Simulation summary

Q: What does PET-OMat-S (machine-learned potential) give for orthorhombic SiSn (space group Imm2, #44) (uniaxially strained by +2% along [100])?
A: The volume is 28 A^3/atom.

Task: estimate the PBE+U result for Co3Nb4O12F2 (space group R-3m).
Answer: a-axis length 7.332 Å and cell length c 17.89 Å